First-principles data

formula	symmetry	system	theory	remark	result
S1 Zn1	F-43m	decohesion between adjacent (110) planes, both surfaces Zn–S terminated, initial interplanar distance 1.91 Å at the cleavage plane	PBEsol on rescaled r²SCAN geometries	not checked against measurements	ideal work of separation to form two surfaces relaxed with (1×1) periodicity 1.054 J m-2; rigid decohesion energy (sum over both surfaces, no relaxation) 1.85 J m-2; rigid-block cohesive strength estimated at the separation of maximum traction in r2SCAN 13.8 GPa
gas-phase reaction Mo((CH3)3CN)2(N(CH3)2)2 → Mo((CH3)3CN)2(N(CH3)2) + N(CH3)2	-	-	a collision-limit estimate on PBE0-D3(BJ) with Lindemann falloff	not checked against measurements	log10 of the upper-bound first-order rate constant (s⁻¹) at 300 °C under 100 Pa of N2 -7.2
fcc Cu(111) / W-terminated W5Si3-type W5Si3(110) junction	-	layers bottom-up, 12:2 surface cells, max. strain 1.8%, close-packed directions parallel	DFT-r2SCAN	an idealized interface; a lower structure may exist	net Bader charge of the lower Cu normalized to interface area -2.8 e/nm²; net Bader charge per area σ_Bader of the upper W5Si3 2.8 e/nm²
the reaction CCHCHCCHCO* → CHCCHCHC* + CO* on Ir(111)	-	-	rev-vdW-DF2	this method missed its lab check	activation barrier relative to the adsorbed reactant 0.47 eV
Rh (fcc) sigma-3 (111)[1-10] symmetric tilt grain boundary containing Cu	-	Γ = 1/0.75 atoms/nm²	DFT-r2SCAN	this method missed its lab check	solute segregation energy to the lowest-energy site from a substitutional site in bulk Rh (negative if bound) -0.11 eV
monoclinic HfO2	P21/c	Se on O's site, on the O site with 3 Hf neighbours at a mean 2.08 Å, net spin 1 μB at charge +3 and 0 μB at charge +2	DD-r²SCAN	it has rearranged away from the named sites; one charge is never the lowest (negative U); such values missed their lab check	FWHM at 0 K of the luminescence from electron capture by a centre of charge +3 0.47 eV
OH-terminated amorphous Al2O3 (7.2 OH nm⁻²)	-	reaction O-H* + Mo(NtBu)2(NMe2)2 → O-Mo(NtBu)(NHtBu)(NMe2)2* (Mo(NtBu)2(NMe2)2 = bis(tert-butylimido)bis(dimethylamido)molybdenum), simulation cell cross-section 2.22 nm²	optB88-vdW//r²SCAN+rVV10	r2SCAN+rVV10 missed its lab check on barriers; a lower path may exist; a proton moves first, over the path's highest saddle; one patch of a glass that a learned potential made; the slab has a lower form	transition-state energy (relative to the separated reactants, after a proton's move) -1.71 eV; transition-state energy of a proton's move on adsorption (relative to the separated reactants) -1.55 eV
bare NiAl(110)	-	surface Al atom (bonded to 6 Ni and 4 Al, and to Cl of the adsorbate; level with the adsorbate-free surface's top heavy atom; one of 4 alike) beside reacted Cl2 (split into 2 × Cl (on Al and Ni)), coverage 1.08 per nm²	PBEsol ΔSCF on r²SCAN+rVV10 geometries	its lab check passed, but had no case like this; its calibration, in a metal, may not carry over; other products may be lower	Al 2p3/2 binding energy (referenced to the Fermi level, calibrated to one measured line) 72.65 eV
aqueous cleavage of the Ti-N bond of Ti(OOH)(OH)2-NHTi(OH)3 (a cluster model of titanium nitride in peroxide) by HF	-	explicit solvation by 3 further H2O, 1 mol dm⁻³ etchant, mechanism in which the metal first coordinates the new ligand	LC-ωPBE-D3(BJ)/SMD//B3LYP-D4	this method missed its lab check; the metal has fewer neighbors than in many solids, so may react far more easily than its film; the metal may hold too few waters; ωB97M-V's barriers on metals are below measured ones; forms with a further bridge, which can be much lower, were left out	Δ‡G at 25 °C (greatest increase from the reactants or any preceding local minimum) 38.7 kJ/mol; log10 of the per-bond transition state theory rate in s⁻¹ at 25 °C in 1 M etchant 6.0
otherwise clean GaAs(001)-c(4×4)β	-	reaction C2H5* → H* + C2H4(g) (β-hydride elimination; the group's β H atom goes to a surface As atom that is bonded to its site) at the two atoms of one dimer (As-C2H5 and bare As), the dimer is the middle one of its block, 1.28 nm² cell	RPBE//r²SCAN+rVV10	not checked against measurements; a higher saddle may lie on the way; a lower path may exist; other bonds change too; the saddle covers only part of the step	ΔE‡_rev (adsorbed products) 0.47 eV
amorphous In-Ga oxide (In:Ga = 1:5)	-	Ga atom (bonded to 5 O at 1.86 to 2.09 Å), defect-free, quenched sample 1	DFT-r2SCAN	such values missed their lab check; a learned potential made the glass	⁷¹Ga quadrupolar coupling constant C_Q 19.4 MHz; quadrupole asymmetry parameter η 0.21
diamond-cubic Ge	Fd-3m	As on a lattice site complexed with As on a lattice site, at the measured lattice, charge 0, atom: As with 3 Ge at 2.42 Å, part of the defect	HSE06 ΔSCF on r²SCAN geometries	such values missed their lab check; one k-point can split like atoms by about 0.3 eV	ΔE_B(As 3d) relative to As_Ge (q = +1) -1.26 eV
the gas-phase oxygen transfer RhCl3 + N2O → RhOCl3 + N2	-	-	transition-state theory with Eckart tunneling on PBE0-D3(BJ)//ωB97X-D3(BJ)	the same calculation in ωB97M-V missed its lab check on rates; a ground state's spin is unsure	log10 rate constant (cm3 molecule-1 s-1, 100 °C, high-P limit) -28.3; log10 rate constant (cm3 molecule-1 s-1, 200 °C, high-P limit) -25.0; log10 rate constant (cm3 molecule-1 s-1, 300 °C, high-P limit) -22.8; log10 rate constant (cm3 molecule-1 s-1, 400 °C, high-P limit) -21.2
beta-Si3N4	-	Fe substitutional on Si, charge +1, spin 5/2, about Cs symmetry, nucleus: Fe with 4 N at 1.84 to 2.00 Å, part of the defect and with the most spin	DFT-HSE06	transition-metal guests' couplings missed their lab check; a state with opposed spins is lower; not HSE06's ground state; the orbital term is left out, and may be large	isotropic component of the ⁵⁷Fe A tensor -10.9 MHz; axial component T of the ⁵⁷Fe hyperfine tensor (A∥ = a_iso + 2T) -1.58 MHz
substitutional aluminum on an titanium site in a-TiN	-	arithmetic mean over sites	PBEsol on r²SCAN geometries	not checked against measurements; a learned potential made the glass; some hops differ from the host atom's; some hops don't start from their lowest state; sites were chosen for an easy hop of the host's atom	binding energy of the solute–V_Ti pair at neighbouring sites (positive = bound) 0.24 eV; activation energy of the vacancy hop relative to that of Ti itself (difference in barriers minus vacancy binding) -1.02 eV
amorphous Si36N22C28H54 (SiCN:H, [H] = 39 at.%)	-	reaction Si-CH3 + NH3 → Si-NH2 + CH4 of one molecule with one Si-CH3 bond, lowest of all such bonds tested	r²SCAN+rVV10	this method missed its lab check on reaction energies; the glass is a bond-switching model	energy change on reaction (starting from the free gas and the empty glass, by-product lost to the gas phase, negative if energetically favoured) -1.02 eV
CH2CHCH* ⟶ CHCHCH* + H* at the Si-terminated (011) facet of RhSi (MnP structure type, lattice constants b < a < c)	-	-	rev-vdW-DF2	not checked against measurements	ΔE_rxn (species adsorbed separately) 0.23 eV
gas-phase insertion Pt(CH3)3Cp + SiH2 → Pt(SiH2CH3)(CH3)2Cp	-	-	transition-state theory with Eckart tunneling on ωB97M-V//ωB97X-D3(BJ)	this method missed its lab check on rates; may be far slower at low pressure	log10 of the ratio of reaction rate to collision rate at 100 °C in the high-pressure limit -8.0; log10 of the ratio of reaction rate to collision rate at 200 °C in the high-pressure limit -7.5; log10 of the ratio of reaction rate to collision rate at 300 °C in the high-pressure limit -7.2; log10 of the ratio of reaction rate to collision rate at 400 °C in the high-pressure limit -6.9
bare W(110)	-	ordered monolayer of the carboxylic acid C12H24O3 (R-COOH → RCOO* + ½ H2, R = 11-hydroxyundecyl), 3.54 molecules per nm², 1 per cell	rev-vdW-DF2	a carboxylate has bent over, and binds through its carbon too	number of gauche dihedrals in the tail chains 0 per cell; mean count of surface attachment bonds 6 per molecule; mean bond length between adsorbate O and surface W 2.19 Å; mean bond length between adsorbate C and surface W 2.44 Å
amorphous Hf2Si2O5N2	-	reaction Si-N + H2O → Si-OH + H-N of one molecule with one Si-N bond, mean over 3 typical bonds	r²SCAN+rVV10	barely checked against measurements; a learned potential made the glass; probably about 0.2 eV too low, to judge by coupled cluster on molecules; the search is unsure in glasses with a metal; many such bonds gave no path; at some sites the attacked bond doesn't fully break; includes the molecule's move from another atom, where it may react more easily; at some sites a higher saddle may lie on the way	E_a (from the molecule's lowest state next to the bond) 2.71 eV
clean (111) surface of copper	-	tetrakis(dimethylamido)hafnium adsorbed on a full inhibitor layer of butyl(dimethylamino)dimethylsilane (bound by SiMe2(nBu)(NMe2) → SiC8H20N* + ½ H2; 1.3 per nm²), simulation cell cross-section 1.48 nm²	transition-state theory on rev-vdW-DF2//r²SCAN+rVV10	not checked against measurements; with estimated vibrations	Arrhenius activation energy E_a,des for desorption of the intact molecule, T = 250 °C 0.63 eV; log10 of the molecular desorption rate constant in s⁻¹ at 150 °C 11.6; log10 of the molecular desorption rate constant in s⁻¹ at 250 °C 13.0
solid Mo(C10H16Si)(CO)3 (C10H16Si has SMILES Cc1ccc([Si](C)(C)C)cc1)	-	hypothetical P21/c molecular crystal with 4 formula units in the primitive cell, packing taken from the Cr analog	r²SCAN-D4//rev-vdW-DF2	the same calculation in rev-vdW-DF2 missed its lab check on differences between like compounds	sublimation energy at 0 K without ZPE 115.1 kJ/mol; sublimation enthalpy at 298 K from the static energy with a −2RT correction 110.1 kJ/mol; D4 vdW part of the vibrationless sublimation energy 64.5 kJ/mol
HfHCl/HfN(100) with mixed Hf/N termination	-	-	r²SCAN+rVV10//rev-vdW-DF2	the same calculation in rev-vdW-DF2 missed its lab check	ΔE_f vs. Hf(s) and HCl(g) -2.50 eV
wurtzite Al0.67Sc0.33N with La on 16.7% of the cation sites	-	stress-free, one quasi-random Al24Sc16La8N48 cell, lowest unconstrained path found for polarization reversal in 48 formula units	r²SCAN+rVV10	-	volume per cation at the transition state 26.40 Å³; axial ratio c/a at the transition state 1.524; computed electronic band gap (at the transition state) 2.54 eV